DFT results

## ZrGeTe4 (Cmc2_1, No. 36)
HSE06@PBE results
theoretical direct band gap: 0.683 eV

## AlB5N4P2 (Cm, No. 8), under an applied pressure of 2 GPa
rev-vdW-DF2 results
theoretical direct band gap: 1.368 eV

## BaGeF4 (P4/nmm, No. 129)
HSE06@PBE results
theoretical direct band gap: 5.156 eV

## Ge3Si (P3m1, No. 156), biaxial ε_∥ = +0.75%, (0001) plane
GFN1-xTB (tight binding) results
remark: doubtful: the gap is so narrow that the bands may be crossed or inverted
theoretical direct band gap: 0.095 eV

## K2NaCl3 (P-3m1, No. 164), (0001)-plane biaxial strain: +2.4%, cell clamped out of plane
GW (G0W0 from PBE) results
theoretical direct band gap: 7.708 eV

## ScB2AlN4 (P-42m)
GGA-PBEsol results
theoretical direct band gap: 2.635 eV

## NaLaTi2O6 (sodium lanthanum titanate) (Fm-3m, No. 225), under an applied pressure of 3 GPa
GGA-PBEsol results
theoretical direct band gap: 1.820 eV

## Sn2GeSiO8 (Cmmm, No. 65), uniaxial strain ∥ [001]: +2.4%
PBEsol+D3(BJ) results
theoretical direct band gap: 1.029 eV

## CaZn3O4 (Cm)
GGA-PBEsol results
theoretical direct band gap: 1.297 eV

## Ca2PbZrO6 (Fm-3m)
HSE results
theoretical direct band gap: 4.549 eV

## InGa3Al2P6 (P-4m2)
PBE0@PBE results
theoretical direct band gap: 2.779 eV

## GeSi2N4 (Pm), +0.8% biaxial strain in the (001) plane
GGA-PBE results
theoretical direct band gap: 3.568 eV